First-principles data

Task: estimate the r2SCAN meta-GGA result for V2Hg2C (P-3m1).
Answer: mean atomic volume 14.9 Å³ per atom

Task: estimate the RPA, on RPBE's structures result for the (0001) surface of RuPt2Au2 (R-3m) (sites: 1).
Answer: RPA adsorption energy of H 0.22 eV, ΔE_ads of OOH at the RPA level 4.64 eV and atomic hydrogen adsorption energy minus OOH adsorption energy within the random-phase approximation (RPA) -4.42 eV